First-principles data

optB88-vdW//rev-vdW-DF2 gives the reaction Ir(acac)(CO)2* → Ir(CH3C(O)CC(CH3)O)(CO)2* + H* on Ir(211) precovered with 4.4 Al per nm² (1.82 nm² cell, acac: acetylacetonate) (remark: the same calculation in rev-vdW-DF2 missed its lab check on clean surfaces' barriers; an adsorbed state may be short-lived; only an estimate, as no saddle converged) an activation energy from the adsorbed reactant of 0.31 eV.
RPBE at r²SCAN's lattice gives the point defect P_{Al} in AlN (charge state 0, C_3v symmetry) a mean P–N distance (defect P to 3 N neighbours) of 1.784 angstrom.
DFT-HSE06 predicts that aluminum substituting for indium near the interface of amorphous Al₂O₃ on amorphous In₃GaZn₂O₈ (2.3 Å from interface 1 in a-In₃GaZn₂O₈, coordinated by 5 O) (remark: one site in one model; involves a charge at which the stack's own anions bond to each other; this method missed its lab check) has a defect effective U parameter centered on charge state +1 of -0.27 eV.
r²SCAN+rVV10 gives a shorted metal-ferroelectric-metal structure of Pca2_1 ZrO₂(111) with Ru(0001) as top and bottom electrodes (6 cation planes thick, hcp Ru strained to fit the film, abrupt single-domain model, polarization counted from cubic fluorite, with 1 O added for each outermost cation at its top interface, polarized away from the top interface, planes counted from the interface that the polarization points away from) (remark: not checked against measurements) a local cation–anion polar displacement normal to the interface at cation plane 1 of 0.22 angstrom, a local cation–anion polar displacement normal to the interface at cation plane 2 of 0.12 angstrom, a local cation–anion polar displacement normal to the interface at cation plane 3 of 0.14 angstrom, a local cation–anion polar displacement normal to the interface at cation plane 4 of 0.14 angstrom, a local cation–anion polar displacement normal to the interface at cation plane 5 of 0.14 angstrom and a local cation–anion polar displacement normal to the interface at cation plane 6 of 0.18 angstrom.
r²SCAN + Landauer transport gives the (336̄2) twin boundary in WC (remark: this method missed its lab check on pure metals' clean boundaries) a RA product of 13.3 fΩ m², an average reflection probability R of 78.4 % and an areal Landauer conductance of 0.05899 ×10¹⁵ S/m².
B3LYP-D4/C-PCM predicts that the second transition state in the aqueous cleavage of the Si-O bond of Si(NH2)(OH)2-OSiH3 (a cluster model of silicon oxynitride) by HF2⁻ with NH4⁺ (3 further explicit waters, etchant at 1 mol/L, its parts already together, associative path; at this point: Si-F forms) has a Si–O(leaving group) distance of 1.680 angstrom, an absolute value of the imaginary frequency of 104 cm⁻¹, a forming Si–F bond distance of 2.528 angstrom and an attack angle relative to the bond to the leaving group of 167 degrees.
rev-vdW-DF2 predicts that the reaction Cu(hfac)(vtms)* → Cu(CF3C(O)CC(CF3)O)(vtms)* + H* on Al/Cu-terminated θ-CuAl2(101) (hfac: hexafluoroacetylacetonate, vtms: vinyltrimethylsilane, SiC5H12) (remark: this method missed its lab check; a much lower path may exist) has an activation energy from the adsorbed reactant of 1.75 eV and a transition-state energy relative to the gas-phase reactant of -0.40 eV.
PBEsol on r²SCAN geometries predicts that Be migration by the vacancy mechanism in RuAl in Pm-3m (on Ru's site, paired with a vacancy of Ru) (remark: not checked against measurements) has a solute–vacancy binding energy (positive = attractive) of 0.28 eV.
LAK on r²SCAN geometries predicts that a Ga atom (bonded to 4 O; to 5 O without the defect; 1.84 Å from the defect) at an O vacancy (charge 0; the missing O was bonded to 3 In and 1 Ga; nearest metals In at 1.5 Å, Ga at 1.8 Å, In at 2.3 Å, In at 2.4 Å and Zn at 3.0 Å) in non-crystalline In–Ga–Zn oxide with [In]:[Ga]:[Zn] = 3:1:2 (remark: such values missed their lab check; a learned potential made the glass; it may ionize in a larger cell; the sign means little, as η is near 1) has a C_Q(⁷¹Ga) of -13.8 MHz.
PBEsol ΔSCF on r²SCAN+rVV10 geometries predicts that a Cl atom (bonded to Mo; one of 2 alike) of intact adsorbed MoOCl4 on hydroxylated monoclinic ZrO₂(1̄11) surface (4.5 bridging OH/nm²) (adsorbed at a surface density of 0.75 × 10¹⁴ per cm²) (remark: its lab check passed, but had no case like this; a bond of the surface opens) has a Cl 2p3/2 core ionization energy (relative to the vacuum level of the surface with no adsorbate, calibrated using one experimental peak) of 202.93 eV.
DFT-r2SCAN gives an O atom (bonded to 1 Ga and 2 Zn; 3.22 Å from the defect) at interstitial H (charge -1; as a hydroxyl; nearest metals Ga at 2.4 Å, Ga at 2.5 Å, Zn at 2.8 Å, Ga at 2.8 Å and Zn at 3.3 Å) in amorphous Ga-Zn-O with Ga:Zn = 1:2 (remark: such values missed their lab check; a learned potential made the glass; it may ionize in a larger cell; metals trap two of the electrons, and in HSE06 such forms are almost never as stable as charge +1; includes a lasting rearrangement of the glass) a ¹⁷O quadrupole coupling C_Q (eQV_zz/h) of 4.76 MHz and a quadrupole asymmetry parameter η of 0.47.
DFT-r2SCAN gives Mo migration by the vacancy mechanism in Al in Fm-3m (on Al's site, paired with a vacancy of Al) (remark: this method missed its lab check on differences between solutes) a Q with thermal equilibrium vacancies of 3.18 eV and an extrinsic diffusion activation energy (fixed vacancy concentration) of 2.45 eV.
DFT-r2SCAN predicts that the point defect Ge_{Zn} in ZnSe (N↑ − N↓ equivalent to 1 μB at q = +1 and 0 μB at q = 0) (remark: this method missed its lab check) has a (+1/0) donor level above the valence band of 0.93 eV and a (+1/0) donor level below the conduction band of 0.94 eV.
HSE06 ΔSCF on r²SCAN+rVV10 geometries gives a surface O atom (bonded to H and Hf; accepting an H bond from N, donating an H bond to O; level with the adsorbate-free surface's top heavy atom) beside reacted Zr(NMe2)4 (turned into C8H26N4Zr (with H2 from the slab, on O)) on hydroxylated monoclinic HfO₂(1̄11) slab carrying 2.3 terminal OH groups, 2.3 bridging OH groups and 2.3 H₂O molecules per square nanometer of surface (adsorbed at a surface density of 0.76 × 10¹⁴ per cm²) (remark: its lab check passed, but had no case like this; other products may be lower) an O 1s core ionization energy (relative to the vacuum level of the surface with no adsorbate, calibrated using one experimental peak) of 535.04 eV and a XPS chemical shift of O 1s from the substrate component of 0.31 eV.
RPBE//r²SCAN+rVV10 predicts that the etch step (*Si)SiCl3 + HCl(g) → *SiH + SiCl4(g) (HCl breaking the last Si-Si back bond; once the site has reacted with 2 HCl) on (2×1) Si₀.₅Ge₀.₅(100) with one chlorine atom chemisorbed on each atom of the surface dimers (Si–Cl = 2.04/2.04/2.04 Å and Si–Si = 2.38 Å at the reacting Si before scission of its 2.38 Å bond, 1.22 nm² supercell) (remark: r2SCAN+rVV10 missed its lab check on barriers; a higher saddle may lie on the way; a lower path may exist; includes the strain of a crowded layer; may include the relief of strain in an etched pit; one random arrangement of the alloy) has a reverse barrier from the adsorbed products of 4.49 eV.
r²SCAN+rVV10 gives the etch step (*Si)2(*SiH)SiH + F2(g) → (*Si)(*SiH)SiHF + *SiF (F2 breaking the Si-Si back bond; doped with P; P in place of a subsurface Si, two bonds from the site) on (100) silicon with a 2×1 dimer reconstruction and every dimer atom singly H-terminated (computational cell spanning 1.18 nm² in the surface plane) (remark: a state is metallic, and so sensitive to the k-mesh; for very heavy doping, and the dopant's effect is uncertain by about 0.1 eV) a ΔZPE of reaction, from isolated reactants to product of 0.08 eV.
DFT-r2SCAN predicts that vacancy-assisted copper migration in ScAl in Pm3̄m (replacing scandium, with a scandium-site vacancy as its partner) (remark: not checked against measurements; the whole cell distorts, so it may depend on the cell's size; an upper bound; activation energies built on it missed their lab check) has an Em (3D) of 1.76 eV and a highest transition-state energy among the impurity hops, referenced to the ground-state impurity–vacancy complex of 1.16 eV.
RPBE gives an ordinary Al–O bond near the interface between the Al₂O₃ film and the As-terminated In₀.₅Ga₀.₅As(001) surface (1.0 Å into the amorphous Al2O3 from interface 1, the upper As-terminated (001) face of In0.5Ga0.5As against Al2O3, total charge 0, reaction: Al-O + NH3 → Al-NH2 + H-O) (remark: one path at one site in one model; the bonds that change differ from those named; an end point may not be fully relaxed; not checked against measurements) an energy change from the isolated neutral site and gaseous NH₃ to the initial state of 0.27 eV and an apparent activation energy relative to the separated neutral site and gas-phase NH₃ of 3.07 eV.
r²SCAN on r²SCAN+rVV10 geometries gives a Ga atom (bonded to 3 Cl, and to O of the surface) of intact adsorbed Ga2Cl6 on SiO₂(101) (α-cristobalite, single SiOH: 4.9 nm⁻²) (adsorbed at a surface density of 0.61 × 10¹⁴ per cm²) (remark: partly dissociated, with a bond stretched by over 18%) a ground-state Bader charge of Ga of 1.67 e, a Bader charge of Ga with the core hole (hole charge included) of 1.98 e and a screening electrons gained by the adsorbate with the core hole (Bader count, which overstates charge transfer) of 0.12.
r²SCAN on HSE06 geometries gives Hg on Ge's site in diamond-cubic Ge in Fd-3m (at the measured lattice, charge 0, spin 1, about C3v symmetry, nucleus: Ge with 3 Ge at 2.43 Å and 1 Hg at 2.50 Å, 2.5 Å from the atom with the most spin) (remark: the ground state is unsure; probably depends on the cell's size; sensitive to the k-mesh; rough, as it's sensitive to the k-mesh; the isotropic part lacks core polarization) an isotropic hyperfine coupling A_iso of the ⁷³Ge nucleus of 4.33 MHz and an anisotropic ⁷³Ge hyperfine coupling constant b (A∥ = a + 2b) of 0.27 MHz.
ωB97X-D3(BJ) predicts that the gas-phase protolysis Ru(acac)2(CO)2 + H2O2 → Ru(acac)(OOH)(CO)2 + Hacac (Hacac: acetylacetone (enol), acac: acetylacetonate) has an activation entropy ΔS‡ at 298 K and 1 bar for the singlet pathway from isolated reactants of -165.5 J/(mol K) and a ZPE(TS) − ΣZPE(isolated reactants) for the singlet path of -4.5 kJ/mol.
DFT-PBEsol predicts that the band of the antisymmetric Si-C stretch of CH3 bonded to Si (mixed with the rock of CH3 bonded to Si; one mode per cell) at the reacting site after the step SiMe3Cl → SiMe3* + Cl* on pristine α-Al₂O₃(0001) (cell covering 1.4 square nanometres) (remark: other bonds also changed, which the equation doesn't show; the product may have lower forms) has a mean bond distance of the stretching bonds of 1.854 angstrom.
PBEsol on r²SCAN geometries predicts that Mo on Si's site in IrSi in Pnma (rich limits set by the pure elements or spontaneous vacancies, ignoring other compounds) (remark: not checked against measurements) has a solution energy of Mo under Ir-rich conditions, relative to bulk Mo of 1.31 eV and a solution energy of Mo under Si-rich conditions, relative to bulk Mo of 2.77 eV.
rev-vdW-DF2 predicts that Pd in place of one Si atom 3.1 Å below the Ni-terminated δ-Ni2Si(100) surface (axes b < a < c) (remark: a whole plane shifted sideways, so it may depend on the slab's size) has a z(Pd) − z(top atoms of clean surface) of -2.94 angstrom, a Pd displacement from the ideal lattice site of 0.17 angstrom, a d_min(Pd–Ni) of 2.41 angstrom, a d_min(Pd–Si) of 2.50 angstrom, a Bader charge on Pd of -0.40 e and a maximum host-atom displacement Δr_max of 0.69 angstrom.